PBE predicts that a freestanding sheet of Bi3SbS3Te3 has a conduction-band effective mass of 0.11 m0.
PET-OMat-S (machine-learned potential) predicts that NbV2TiO8 in Cmmm (-0.5% equibiaxial strain in (001)) has a strain energy per atom of 0.517 meV atom⁻¹ and an average of the two in-plane principal stresses (tension taken as positive) of -1.432 GPa.